DFT results

gaseous Co(MeCp)2, name: bis(methylcyclopentadienyl)cobalt by binary-encounter-Bethe (BEB) theory on Hartree-Fock orbitals with an ωB97M-V threshold (remark: not checked against measurements; its ionization threshold is unsure; Hartree-Fock's electronic state may differ from DFT's) => Maxwell-averaged electron ionisation rate coefficient ⟨σv⟩ at T$_e$ = 2 eV 1.8e-15 m³/s, Maxwell-averaged electron ionisation rate coefficient ⟨σv⟩ at T$_e$ = 3 eV 9e-15 m³/s, Maxwell-averaged electron ionisation rate coefficient ⟨σv⟩ at T$_e$ = 5 eV 4.4e-14 m³/s, Maxwell-averaged electron ionisation rate coefficient ⟨σv⟩ at T$_e$ = 10 eV 2e-13 m³/s
gaseous MnH, name: manganese monohydride by binary-encounter-Bethe (BEB) theory on Hartree-Fock orbitals with an ωB97M-V threshold (remark: not checked against measurements; Hartree-Fock's electronic state may differ from DFT's; a ground state's spin is unsure) => Maxwell-averaged electron ionisation rate coefficient ⟨σv⟩ at T$_e$ = 2 eV 8e-16 m³/s, Maxwell-averaged electron ionisation rate coefficient ⟨σv⟩ at T$_e$ = 3 eV 3.7e-15 m³/s, Maxwell-averaged electron ionisation rate coefficient ⟨σv⟩ at T$_e$ = 5 eV 1.5e-14 m³/s, Maxwell-averaged electron ionisation rate coefficient ⟨σv⟩ at T$_e$ = 10 eV 5.1e-14 m³/s
gaseous Co(CO)(NO)(N2), name: carbonyl(dinitrogen)(nitrosyl)cobalt by binary-encounter-Bethe (BEB) theory on Hartree-Fock orbitals with an ωB97M-V threshold (remark: not checked against measurements; its ionization threshold is unsure; Hartree-Fock's electronic state may differ from DFT's; spin-contaminated) => Maxwell-averaged electron ionisation rate coefficient ⟨σv⟩ at T$_e$ = 2 eV 3.1e-16 m³/s, Maxwell-averaged electron ionisation rate coefficient ⟨σv⟩ at T$_e$ = 3 eV 1.8e-15 m³/s, Maxwell-averaged electron ionisation rate coefficient ⟨σv⟩ at T$_e$ = 5 eV 1e-14 m³/s, Maxwell-averaged electron ionisation rate coefficient ⟨σv⟩ at T$_e$ = 10 eV 5.6e-14 m³/s
gaseous IrF(NH2), name: amidofluoroiridium by binary-encounter-Bethe (BEB) theory on Hartree-Fock orbitals with an ωB97M-V threshold (remark: not checked against measurements; Hartree-Fock's electronic state may differ from DFT's; a ground state's spin is unsure) => Maxwell-averaged electron ionisation rate coefficient ⟨σv⟩ at T$_e$ = 2 eV 2.1e-16 m³/s, Maxwell-averaged electron ionisation rate coefficient ⟨σv⟩ at T$_e$ = 3 eV 1.7e-15 m³/s, Maxwell-averaged electron ionisation rate coefficient ⟨σv⟩ at T$_e$ = 5 eV 1.1e-14 m³/s, Maxwell-averaged electron ionisation rate coefficient ⟨σv⟩ at T$_e$ = 10 eV 5.7e-14 m³/s